We ran PBE0-D3(BJ)//ωB97X-D3(BJ) on the gas-phase electron-impact dissociative ionization e + CuCl(NH3) → CuCl⁺ + NH3 + 2e (remark: not checked against measurements) and found that its thermochemical threshold energy at 0 K is 11.73 eV. We ran r2SCAN+rVV10 on a surface N atom (bonded to H and 3 Al; level with the adsorbate-free surface's top heavy atom) beside reacted EtOH (split into C2H5O (on Al) and H (on N)) on clean AlN(10-10) (adsorption density 1.08 nm⁻²) (remark: other products may be lower) and found that its bond length N-H is 1.02 Å, its shortest bond length N-Al is 1.87 Å and its longest bond length N-Al is 1.92 Å. When the reaction O-H* + Si2Cl6 → O-Si(SiCl3)Cl2* + HCl (first ligand exchange; SiCl3 = trichlorosilyl) on amorphous InGaZnO4 with 6.9 OH groups per square nanometer (lateral cell area of 1.16 nm²) is calculated with RPBE//r2SCAN+rVV10 (remark: r2SCAN+rVV10 missed its lab check on barriers; a barrierless path may exist; a more strongly bound state lies off this path; one patch of a glass that a learned potential made), the activation barrier (from the adsorbed state) is -0.20 eV and the overall barrier (largest rise from any state to a later one, desorption included) is 0.74 eV. When an added sodium atom in densified amorphous SiO2 (q = +1 e, averaged over the simulation cells) is calculated with r²SCAN (remark: the glass is a bond-switching model), the Bader charge of Na (at the start of migration) is 0.91 e, the net spin moment (at the start of migration) is 0 μB, the distance from Na to its nearest atom (at the start of migration) is 2.40 Å and the strain energy of the glass (at the start of migration) is 0.39 eV. We ran r2SCAN+rVV10 on one Au atom on a free-standing pristine ZrS2 monolayer with the octahedral 1T structure (at the transition state for crossing the sheet) and found that its distance from the sheet's mid-plane is 0.00 Å, its Bader charge of Au is -0.12 e, its Hirshfeld moment of Au is 0.01 μB, its net spin moment is 1 μB, its shortest Au-S distance is 2.35 Å and its shortest Au-Zr distance is 2.65 Å. When antipolar orthorhombic (Pbca) Hf0.5Zr0.5O2 with Ni on 6.25% of the cation sites and compensating vacancies on 3.12% of the O sites (stress-free, one quasi-random Hf15Zr15Ni2O62 cell) is calculated with r2SCAN+rVV10 (remark: not checked against measurements), the calculated band gap (counting any defect levels) is 2.44 eV. When gaseous SnH2F2 is calculated with PBE0-D3(BJ), the dipole moment is 3.46 D, the HOMO energy is -9.89 eV, the calculated HOMO-LUMO gap is 8.82 eV, the zero-point energy is 45.9 kJ/mol, the standard entropy at 298 K is 292 J/(mol K) and the harmonic wavenumber of the strongest infrared band is 620 cm-1. We ran rev-vdW-DF2 on Si-terminated C54-TiSi2(111) with subsurface interstitial O (axes a < b < c, 1.5 O atoms/nm², most stable site up to 2.15 Å deep) (remark: the clean surface is partly reconstructed) and found that its height of O above the clean surface's top atoms is -1.72 Å, its distance from O to the nearest Si is 1.77 Å, its distance from O to the nearest Ti is 1.98 Å and its Bader charge of O is -1.59 e. When ilmenite-structured NdLuO3 (at zero stress) is calculated with r2SCAN+rVV10 (remark: not checked against measurements; the ilmenite-type cell's phonons weren't tested), the energy relative to the perovskite phase is 348.1 meV per formula unit. When Hf on the Ga site (Hf_Ga) in alpha-Ga2O3 (defect charge +1, conc. 1E20 cm-3, w/o free-carrier scattering, directional avg.) is calculated with PBEsol (partly with r2SCAN force constants) + T-matrix and Boltzmann transport (remark: the same calculation in r2SCAN missed its lab check on dopants that give free carriers; the defect's scattering is probably a little low), the lattice thermal conductivity at 300 K (free paths limited by boundaries to 20 nm) is 5.18 W/(m K), the lattice thermal conductivity at 300 K (free paths limited by boundaries to 100 nm) is 7.56 W/(m K) and the lattice thermal conductivity at 300 K (free paths limited by boundaries to 1000 nm) is 10.8 W/(m K). When the reaction S-S + HF → S-F + H-S of one molecule with one S-S bond in GeS2 with an amorphous structure (minimum encountered when sampling such bonds) is calculated with PBE0-D3(BJ) on r2SCAN+rVV10 geometries (remark: barely checked against measurements; a learned potential made the glass; probably about 0.2 eV too low, to judge by coupled cluster on molecules), the transition-state energy (relative to the free gas and the empty glass) is 2.15 eV. When the gas-phase dissociative electron attachment e⁻ + BH3(py) → BH2(py)⁻ + H (py: pyridine) is calculated with r2SCAN-D4//ωB97X-D3(BJ) (remark: not checked against measurements), the thermochemical threshold energy at 0 K is 2.46 eV. We ran optB88-vdW//rev-vdW-DF2 on Al(CH3)ClI* → AlClI* + CH3* on Al-terminated Al3Ti(110) (remark: this method puts whole depositions too far uphill) and found that its reaction energy (each species adsorbed separately) is 0.31 eV. We ran HISS on oxygen vacancy near the a-HfO2/a-In3GaZn2O8 interface (depth in a-In3GaZn2O8 = 0.5 Å, relative to interface 1) (remark: one site in one model; shallow levels aren't counted; a lower structure may be missing) and found that its stable charge with the Fermi level at the VBM of amorphous In3GaZn2O8 is 2 e and its stable charge with the Fermi level at the CBM of amorphous In3GaZn2O8 is 0.00 e. When the gas-phase dissociative ionization e⁻ + PtCl4 → PtCl3 + Cl⁺ + 2 e⁻ is calculated with B2GP-PLYP-D3(BJ)//ωB97X-D3(BJ) (remark: not checked against measurements), the thermochemical threshold energy at 0 K is 14.83 eV. When the aqueous equilibrium [Ga(H2O)6]³⁺ + C3H6NO2⁻ ⇌ [Ga(C3H6NO2)(H2O)4]²⁺ + 2 H2O (ligand, in any protonation state: L-alaninate) is calculated with PBE0-D3(BJ)/SMD//B3LYP-D4 with 12 explicit outer waters (remark: the same calculation in ωB97M-V/SMD missed its lab check; the method's mean absolute error on like measurements is 2.2 log units), the log10 of the binding constant at 25 °C is 12.6. We ran ωB97M-V/C-PCM//B3LYP-D4 on peracetic acid oxidation of the Si–H bond of the Si model cluster Si(SiH3)3–H in aqueous solution (one-step oxidation, [etchant] = 1 M, 3 extra explicit H2O) (remark: this method missed its lab check; the change with temperature is unreliable; B3LYP-D4 and ωB97M-V disagree, so the saddle may be misplaced; probably too high, as this functional overestimates saddles with a long O-O bond) and found that its log10 of the Eyring rate per bond in s⁻¹ (80 °C, 1 mol/L of etchant) is -10.6. We ran r2SCAN-D4//ωB97X-D3(BJ) on the gas-phase dissociative ionization e⁻ + WOCl4(SMe2) → WCl4(SMe2)⁺ + O + 2 e⁻ (remark: not checked against measurements) and found that its thermochemical threshold energy at 0 K is 13.26 eV. When Nb2SnC MAX phase is calculated with GGA-PBEsol (remark: not checked against measurements), the squared Drude plasma energy (along a) is 37.0 eV² and the squared Drude plasma energy (along c) is 18.2 eV². We ran r²SCAN on Sb on the N site (Sb_N) in beta-Si3N4 (on N bonded to 3 Si at 1.74 Å on average, magnetization 1 μB per cell at charge -1 and 0 μB per cell at charge -2, not the lowest-energy form at charge -2) (remark: it has rearranged away from the named sites; one charge is never the lowest (negative U); this method missed its lab check) and found that its transition level above valence band (-1/-2) is 4.00 eV and its transition level below conduction band (-1/-2) is 0.99 eV. When a Zn atom (neighbours O at 1.85, 1.87 and 1.99 Å; nearest metal Zn at 3.10 Å; 1.89 Å from the defect) at an O vacancy (charge +2; the missing O was bonded to 3 In and 1 Zn; nearest metals Zn at 1.9 Å, In at 2.3 Å, In at 2.4 Å, In at 2.6 Å and In at 3.4 Å) in amorphous oxide with a metal composition of In:Ga:Zn = 3:1:2 is calculated with LAK on r2SCAN geometries (remark: such values missed their lab check; a learned potential made the glass; includes a lasting rearrangement of the glass), the quadrupole coupling C_Q of ⁶⁷Zn is 50.0 MHz and the field-gradient asymmetry η is 0.65. When Ca in place of Al at the 180° domain wall on (11-20) in wurtzite AlN (the armchair inversion boundary, charge -1, one defect per 107 Å² of wall, wall moving held flat) is calculated with r2SCAN+rVV10 (remark: not checked against measurements), the barrier for the same area of wall without the defect is 2.042 eV. We ran optB88-vdW//rev-vdW-DF2 on Si(CH3)3(a) → Si(CH3)2(a) + CH3(a), θ-CuAl2(001), Al termination (remark: the same calculation in rev-vdW-DF2 missed its lab check) and found that its activation barrier from the adsorbed reactant is 1.00 eV. When the initial uptake of bis(ethylcyclopentadienyl)ruthenium after the inhibitor methanesulfonic acid (100 Pa; a layer with a one-molecule gap in each cell wherever it stays, which leaves SiOCH with none) on clean Cu(111) vs. SiOCH modelled as methylated a-SiO2 with 2.8 Si-CH3/nm² and 1.4 OH/nm² (precursor pressure at the surface 10 Pa) is calculated with transition-state theory on optB88-vdW//r2SCAN+rVV10 (no better than guessing on published processes) (remark: r2SCAN+rVV10 missed its lab check on sticking probabilities; first steps on ideal surfaces, not a film's selectivity; one patch of a glass that a learned potential made; the limits are for a further step that takes 1 s or no time; the slab may have a lower form; this approach missed its lab check on selectivity; uptake on Cu(111) is rough; uptake on SiOCH may be too high), the lower limit of log10 of the uptake rate on Cu(111) over that on SiOCH (150 °C) is 0.3 and the upper limit of log10 of the uptake rate on Cu(111) over that on SiOCH (150 °C) is 4.0. When the band of the symmetric Si-Cl stretch of Cl bonded to Si (mixed with the Si-Si stretch of SiH bonded to two Cl and Si; one mode per cell) at the reacting site after the step SiH2Cl2(g) → SiHCl2* + H* (at the two atoms of one dimer (bare Si and bare Si)) on clean Si0.75Ge0.25(001)-2×1 (A_cell = 2.4 nm²) is calculated with rev-vdW-DF2 (remark: not checked against measurements; the product may have lower forms), the infrared intensity (per cell, field normal to the surface) is 20 km/mol. We ran r2SCAN on r2SCAN+rVV10 geometries on an O atom (bonded to H and C, and to Si of the surface) of intact adsorbed EtOH on dried amorphous SiO2 substrate with exposed, strained silicon sites and 1.4 × 10¹⁴ free OH groups per cm² (adsorption density 0.69 nm⁻²) (remark: one small patch, and a learned potential made the glass; the surface is metastable, as it has a lower form) and found that its Bader charge of O (ground state) is -1.30 e, its Bader charge of O (with the core hole, counting its charge) is -0.84 e and its adsorbate's gain of Bader electrons with the core hole (which overstates the charge transfer) is 0.15. When a single molybdenum adatom on Ta(110) whose surface layer is a quarter Ru is calculated with RPBE (remark: not checked against measurements; the added element's arrangement is assumed), the hopping diffusion barrier in the easiest direction is 1.257 eV and the barrier for exchange with a surface atom is 1.083 eV. We ran optB88-vdW//rev-vdW-DF2 on NO/RuSi(110), CsCl-type, Ru/Si-terminated surface (lateral cell area: 0.97 nm²) (remark: not checked against measurements) and found that its mean adsorption energy per adsorbate (negative if bound) (1.0 per nm²) is -1.97 eV, its mean adsorption energy per adsorbate (negative if bound) (4.1 per nm²) is -1.83 eV, its mean adsorption energy per adsorbate (negative if bound) (6.2 per nm²) is -1.75 eV, its mean adsorption energy per adsorbate (negative if bound) (8.2 per nm²) is -1.69 eV, its mean adsorption energy per adsorbate (negative if bound) (9.3 per nm²) is -1.64 eV and its mean adsorption energy per adsorbate (negative if bound) (10.3 per nm²) is -1.51 eV. When an O atom (bonded to 2 Ga and 1 Zn; 3.64 Å from the defect) at interstitial H (charge -1; as a hydroxyl; nearest metals Ga at 2.3 Å, Zn at 2.8 Å, Ga at 3.0 Å, Ga at 3.1 Å and Ga at 3.1 Å) in amorphous oxide of Ga and Zn in the atomic ratio 5:1 is calculated with HSE06 on r2SCAN geometries (remark: such values missed their lab check; a learned potential made the glass; metals trap two of the electrons, and in HSE06 such forms are almost never as stable as charge +1), the quadrupole coupling C_Q of ¹⁷O is 5.25 MHz. We ran PBEsol ΔSCF on r2SCAN+rVV10 geometries on a C atom (in C6H17HfN2O; bonded to 3 H and C; one of 2 alike) of the adsorbed product of the step O-Hf(NEtMe)3* + H2O → O-Hf(NEtMe)2(OH)* + HNEtMe (earlier: Hf(NEtMe)4 binds at O-H and loses NEtMe as HNEtMe) on surface-hydroxylated m-HfO2(001) (7.6 OH_br/nm²) (adsorption density 0.95 nm⁻²) (remark: not checked against measurements; the product may have lower forms) and found that its core-level C 1s binding-energy shift (relative to C bonded to 3 H and C in gaseous Hf(NEtMe)4) is -0.58 eV. We ran RPBE on Ag on Al's site in Al (Fm-3m) (remark: the same calculation in PBEsol missed its lab check) and found that its relaxation volume is 1.6 Å³, its slope of the formation energy with tensile biaxial strain in the (111) plane is -8 meV/% and its slope of the formation energy with tensile strain under uniaxial stress along [100] is -2 meV/%. When t-Hf0.5Zr0.5O2:Ba (P42/nmc) with 6.25% Ba on the cation sublattice and 3.12% charge-compensating V_O on the O sublattice (on a (001) polar-phase template at +2% epitaxial strain, in its own energetically favored orientation, one Hf15Zr15Ba2O62 quasirandom configuration) is calculated with r2SCAN+rVV10 (remark: not checked against measurements; the tetragonal cell is distorted, and is tetragonal only on average), the mean optical permittivity is 4.77.